First-principles data

Crystal	Space group	System	Functional	Remark	Change in relaxed cleavage energy per zirconium atom (energy of segregation from the crystal to the cleaved surface, negative means embrittlement) [eV]	Relative change in relaxed cleavage energy compared with the pristine crystal [%]	Relaxed cleavage energy (sum over both faces) [J/m2]
MoSi2	I4/mmm	cleavage through a sheet of Zr on Mo sites in the (001) plane, C11b structure, 2.44 Zr per nm² or 1 per 4 primitive cells of the plane, neutral cell, cut between atomic planes 1.33 Å apart, with Si outermost on both sides	r²SCAN	not checked against measurements	-1.80	-14.3	4.22